{"formula": "niobium tin sulfide (NbSnS4)", "case": "2D sheet", "xc": "PBE", "near-Fermi-level density of states (DOS, window half-width ≈ 0.4 eV) [states/eV per atom]": 0.344}
{"formula": "ordered In0.5Ga0.5Se", "sg": "#8", "xc": "PBE+D3(BJ)", "mean interlayer distance [Å]": 8.141}
{"formula": "MgPb", "sg": "Pmma", "case": "(100) surface, 13.3 Å film", "xc": "PBEsol", "work function Φ [eV]": 3.8}
{"formula": "ordered InTe0.5S0.5", "case": "2D sheet", "xc": "RPBE", "remark": "doubtful: it includes the strain energy of another functional's geometry", "formation energy per atom [eV per atom]": -0.4}
{"formula": "BiSb3SeTe5", "sg": "#8", "case": "neutral point defect v_Sb (site 3 of 3), 30-atom supercell", "xc": "PBE+D3(BJ)", "avg. 1NN radial relaxation around the defect (+ outward, − inward) [Å]": -0.071, "maximum host-atom displacement [Å]": 0.141}
{"formula": "Li3Pb", "sg": "Fm-3m", "case": "Ag substituting for Pb, 1 in 8", "xc": "PBE", "remark": "doubtful: it includes the strain energy of another functional's geometry", "substitutional energy [eV]": 0.5}
{"formula": "lanthanum nickel tin oxide (La2NiSnO6)", "sg": "#14", "case": "(010)-oriented surface, film 5.8 angstroms in thickness", "xc": "PBE", "CBM depth below vacuum [eV]": 3.8}
{"formula": "Hf2CN", "sg": "R-3m", "xc": "PET-OMat-S (machine-learned potential)", "mean atomic volume [Å³ per atom]": 12}
{"formula": "SnSeS", "sg": "#74", "case": "(110)-oriented surface, film 8.0 angstroms in thickness", "xc": "r2SCAN", "mean NN distance [Å]": 2.562, "vertical distance between the film's topmost and bottommost nuclei [Å]": 6.038, "shortest nearest-neighbor distance [Å]": 2.477}
{"formula": "Y2ScInAlN5", "sg": "#44", "xc": "r2SCAN", "reciprocal of the direction-averaged inverse hole effective mass [m0]": 0.476}
{"formula": "titania-B", "case": "neutral point defect v_Ti (5-fold site), 36-atom supercell", "xc": "PBE", "largest single-site spin moment (m_max) [μB]": 0.365}
{"formula": "TiTaC2", "sg": "P4/mmm", "case": "(110) surface, 11.0 Å film", "xc": "PBE", "surface formation energy [J/m^2]": 1.6}